Calculated properties

formula, symmetry, case, functional, remark, result
alpha-quartz SiO2, P3221, "Ge on Si's site next to interstitial Cu, charge +1", r2SCAN meta-GGA, such values missed their lab check, "defect-induced change in the 1s binding energy of one oxygen atom 3.2 Å from the center of the defect (initial-state model, relative to the perfect crystal) 2.07 eV; defect-induced change in the 1s binding energy of one oxygen atom 3.3 Å from the center of the defect (initial-state model, relative to the perfect crystal) 1.06 eV; defect-induced change in the 1s binding energy of one oxygen atom 3.4 Å from the center of the defect (initial-state model, relative to the perfect crystal) 1.20 eV; defect-induced change in the 2p binding energy of one silicon atom 3.4 Å from the center of the defect (initial-state model, relative to the perfect crystal) 0.77 eV; defect-induced change in the 1s binding energy of one oxygen atom 3.6 Å from the center of the defect (initial-state model, relative to the perfect crystal) 1.13 eV; defect-induced change in the 2p binding energy of one silicon atom 3.9 Å from the center of the defect (initial-state model, relative to the perfect crystal) 1.22 eV"
rhombohedral lead zirconate titanate 50/50, #160, "platinum on the lead site, Wyckoff 3a site, 9-fold coordinated by O, mean neighbour distance 2.77 Å", r2SCAN meta-GGA, -, minimum Pt–O interatomic distance in charge state 0 2.04 angstrom; platinum displacement from the lattice site in the 0 charge state 1.52 angstrom
wurtzite ZnO, P63mc, "Ag on Zn's site next to N on O's site, charge +2, spin 1, about Cs symmetry, nucleus: O with 3 Zn at 1.92 to 1.94 Å and 1 Ag at 2.25 Å, 3.24 Å from the atom with the most spin, mean of 2 alike", PBEsol on HSE06 geometries, -, ¹⁷O isotropic hyperfine coupling constant -10.1 MHz; anisotropic ¹⁷O hyperfine coupling constant b (A∥ = a + 2b) -3.56 MHz; ¹⁷O nuclear quadrupole coupling e²Qq/h 2.02 MHz; spin density integrated over the atom's Voronoi cell 0.045 electrons
bare α-Al2O3(1-102), -, "etch step *OH + *OH → *O + H2O(g) (H2O forming from OH and a neighbouring OH; once the site has reacted with 2 HF), 1.22 nm² cell", HSE06-D3(BJ)//r2SCAN+rVV10, not checked against measurements; the initial surface may have a lower form, reaction energy ΔE with the products at infinite separation 3.92 eV
amorphous indium gallium oxide with an atomic In:Ga ratio of 2:1, -, "108 O atoms, pristine structure from quench run 6", r2SCAN meta-GGA, not checked against measurements; a learned potential made the glass, standard deviation of the initial-state O 1s core-level shift across atoms 0.29 eV; most negative initial-state O 1s XPS chemical shift from the mean binding energy -0.64 eV; largest upward shift of the O 1s core-level binding energy from its site-averaged value (initial-state model) 0.80 eV
sublimation 1/4 Ag4(C10H17N2)4(s) → AgC10H17N2(g) (C10H17N2 has SMILES CC1(C)CC2CC(C)(C)[N-]C2=N1), -, "molecular crystal, space group Fddd, 2 formula units per primitive cell, an ordered model of a disordered crystal", rev-vdW-DF2, "this method missed its lab check on differences between like compounds; probably too high, as the crystal has no thermal expansion or disorder", "subl. entropy (298 K, 1 bar) 246 J/(mol K)"
gaseous RuCl2(CO)2, -, name: dicarbonyldichlororuthenium, G0W0@ωB97X-D3(BJ)//ωB97X-D3(BJ), not checked against measurements, "E_B of occupied level 1 (numbered from the HOMO, degenerate levels grouped) 9.7 eV; E_B of occupied level 2 (numbered from the HOMO, degenerate levels grouped) 11.5 eV; E_B of occupied level 3 (numbered from the HOMO, degenerate levels grouped) 11.6 eV; E_B of occupied level 4 (numbered from the HOMO, degenerate levels grouped) 12.1 eV; E_B of occupied level 5 (numbered from the HOMO, degenerate levels grouped) 12.7 eV; E_B of occupied level 6 (numbered from the HOMO, degenerate levels grouped) 13.1 eV"
cubic boron nitride, -, "copper on the boron site, charge +1, spin 3/2, about Td symmetry, nucleus: N with 4 B at 1.55 to 1.57 Å, 3.97 Å from the atom with the most spin, mean of 12 alike", r2SCAN on HSE06 geometries, -, quadrupolar coupling constant C_Q for nitrogen-14 0.22 MHz; spin density integrated over the atom's Voronoi cell 0.038 electrons
non-crystalline In–Ga–Zn oxide with [In]:[Ga]:[Zn] = 1:3:2, -, "O atom (bonded to 2 In, 1 Ga and 1 Zn; 2.93 Å from the defect) at an O vacancy (charge 0; the missing O was bonded to 2 In, 1 Ga and 1 Zn; nearest metals In at 1.8 Å, Zn at 1.9 Å, In at 2.3 Å, Zn at 3.2 Å and Ga at 3.2 Å)", r2SCAN meta-GGA, such values missed their lab check; a learned potential made the glass; includes a lasting rearrangement of the glass, ¹⁷O NMR quadrupolar coupling parameter C_Q 2.47 MHz; quadrupolar asymmetry parameter η_Q 0.69
amorphous InGaZnO4 of low density (4.75 g/cm³), -, "Ga atom (bonded to 4 O; 3.30 Å from the defect) at an O vacancy with one H 4.1 Å away (charge +1; as H on metal; the missing O was bonded to 2 Ga and 1 Zn; the metals nearest to the vacant site are Zn at 2.0 Å, Ga at 2.5 Å, Ga at 3.3 Å, In at 3.6 Å and In at 3.7 Å)", r2SCAN meta-GGA, "not checked against measurements; a learned potential made the glass; includes a lasting rearrangement of the glass; without the cell's charged background, about 0.2 eV higher per unit of positive charge; with the core hole its sign may differ", initial-state contribution to the Ga 1s binding energy shift from the average over Ga atoms in the defect-free film 0.41 eV; initial-state ΔBE(Ga 1s) vs. the same atom without the defect -0.05 eV
single P adatom on the Rh(110) surface, -, -, RPBE, the same calculation in r2SCAN+rVV10 missed its lab check on barriers, adatom migration barrier for hopping in the most favourable direction 0.254 eV; hopping diffusion barrier along the second easiest direction 0.999 eV
cubic aluminium, #225, "Al-site S impurity at the 60° dislocation (b = 1/2⟨110⟩), Burgers vector b = 1/2⟨110⟩, ξ = ⟨110⟩, glide on (111), linear defect density of 1 per 8.5 Å", GGA-PBEsol, the same calculation in r2SCAN missed its lab check, binding energy to the dislocation (positive = attractive) 0.64 eV